## WO2Cl2/H2 process for W, WO2Cl2(g) + 3 H2(g) → W(s) + 2 HCl(g) + 2 H2O(g)
optB88-vdW//rev-vdW-DF2 results
remark: this method missed its lab check, putting depositions too far uphill
electronic reaction energy ΔE_r: 1.15 eV
ΔG at 200 °C with each gas at 1 bar: 1.37 eV
ΔG at 300 °C with each gas at 1 bar: 1.34 eV
ΔG at 400 °C with each gas at 1 bar: 1.32 eV

## H3PO4-assisted hydrolysis of the Si–H bond in SiF3-H in aqueous solution, 3 additional explicit water molecules, 1 M etchant, associative mechanism
LC-ωPBE-D3(BJ)/SMD//B3LYP-D4 results
remark: this method missed its lab check; the change with temperature is unreliable
log10 of the per-bond transition state theory rate in s⁻¹ at 80 °C in 1 M etchant: 1.3
log10 of the per-bond transition state theory rate in s⁻¹ at 160 °C in 1 M etchant: 1.8

## cation-codoped polar orthorhombic HfO2 containing Y (6.25% of cation sites) and Nb (6.25% of cation sites), film orientation (001), biaxial strain 0%, one Hf28Y2Nb2O64 SQS, switching path: uniform, via Pbcm, oxygen through the cation planes
DFT (LDA) results
remark: not checked against measurements
ferroelectric switching energy barrier: 157.4 meV per formula unit
end-point energy difference of the switching path (final minus initial) at fixed dopant arrangement: 0.7 meV per formula unit
spontaneous polarisation along c, taken as half the switched charge: 67.3 μC/cm²

## H interstitial near the interfaces of HfO2 on SiO2 on Si(110), 1.2 Å into the Si from interface 1, the upper (110) face of Si against SiO2, bonded to 1 O at charge +1, bonded to 1 Si at charge -1
DFT-HSE06 results
remark: one site in one model; a metastable level; its depth differs with its charge; this method missed its lab check; includes rebonding
ε_vert(0→+1) − E_V(Si): 0.53 eV
Franck-Condon relaxation energy in charge state +1 after the vertical transition from 0: 0.50 eV
ΔQ between the relaxed geometries of charge states +1 and 0: 7.6 amu^½ Å

## unsupported (11-20)-oriented slab of 8 cation layers from the P-3m1 hexagonal polymorph of La2O3, hkl in the 3.9 × 3.9 × 6.1 Å cell setting, 2 HF/41 Å² adsorbed on each face
HSE06 on r²SCAN+rVV10 geometries results
remark: this method missed its lab check; sensitive to the arrangement of H; the k-mesh can miss a band edge
ionisation energy I from bulk E_v (mean of top and bottom faces): 5.78 eV

## La2Si2O7 in non-crystalline form, reaction La-O + CH3OH → La-OCH3 + H-O of one molecule with one La-O bond, at one 2.16 Å bond picked for a low transition state and for a low product, with the attacked La bonded to 6 O, and the leaving O to 3 La at angles of 127° and 138° to the bond, in the product
r²SCAN+rVV10 results
remark: a learned potential made the glass; other bonds change too; the attacked bond doesn't fully break
QTAIM charge of the attacked La center: 2.22 e
net Bader charge on the departing O: -1.34 e
Bader charge q of the O from the incoming molecule: -1.24 e
net atomic charge of the transferred H from Bader analysis: 0.62 e

## α-cristobalite SiO2(101) with 4.9 single silanols per nm², band of the O-H stretch of hydrogen-bonded OH bonded to Hf and Si (one mode per cell) at the reacting site before the step O-HfCl3* + tBuOH → O-HfCl2(OtBu)* + HCl (earlier: HfCl4 binds at O-H and loses Cl as HCl), 1.6 nm² cell
DFT-PBEsol results
avg. bond length (stretching bonds): 0.998 Å

## bare NiO(100) surface, etch step COF2(g) → COF (on 1 Ni and 1 O) + F (on 2 Ni), with the surface's Ni-O parted (COF2 breaking its C-F bond), cell area 1.38 nm²
RPBE//r²SCAN+rVV10 results
remark: not checked against measurements; no Hubbard U; the adsorbed state is a chemically bound adduct; the path starts from an adduct
adsorption energy of the reactant in the initial state, negative when bound: 0.01 eV

## amorphous Ga-Zn oxide (Ga:Zn = 2:1), O atom (bonded to 1 Ga and 2 Zn at 1.81 to 2.03 Å), defect-free, quenched sample 6
HSE06 on r²SCAN geometries results
remark: such values missed their lab check; a learned potential made the glass
¹⁷O NMR quadrupolar coupling parameter C_Q: 4.12 MHz

## CH3CH2OH* → CH3CHOH* + H* on Ru(0001) precovered with 2.9 PF3/nm², A = 1.02 nm²
RPBE//rev-vdW-DF2 results
barrier height from the adsorbed reactant to the transition state: 0.85 eV
reverse activation energy relative to the separately adsorbed products: 0.68 eV
transition-state destabilization relative to the clean surface, both energies referenced to the gas (positive = less stable): 0.02 eV

## the gas-phase protolysis CuI + H2O2 → Cu(OOH) + HI
collision-limit rate theory on PW6B95-D3(BJ)//ωB97X-D3(BJ) results
remark: the same calculation in ωB97M-V missed its lab check on rates; no saddle was found, and the real rate may be far lower
decadic logarithm of an upper limit on the reaction rate constant in cm³ per molecule per second at 100 °C in the high-pressure limit: -31.5
decadic logarithm of an upper limit on the reaction rate constant in cm³ per molecule per second at 200 °C in the high-pressure limit: -26.7
decadic logarithm of an upper limit on the reaction rate constant in cm³ per molecule per second at 300 °C in the high-pressure limit: -23.6
decadic logarithm of an upper limit on the reaction rate constant in cm³ per molecule per second at 400 °C in the high-pressure limit: -21.4

## bare (001) surface of C54-TiSi2, C atom (bonded to N and 3 C) of intact adsorbed Ta(NtBu)(NEt2)3, adsorbed at a surface density of 0.64 × 10¹⁴ per cm²
r²SCAN on r²SCAN+rVV10 geometries results
remark: the thin slab distorts; the surface is metastable, as it has a lower form; partly dissociated, with a bond stretched by over 18%; at best metastable, as a reacted form is lower; a bond of the surface opens
ground-state partial charge on C from Bader analysis: 0.50 e
Q_Bader of C (final state, incl. core-hole charge): -0.62 e
number of electrons gained by the adsorbate on core-hole formation from Bader analysis, which overestimates the charge transfer: 0.59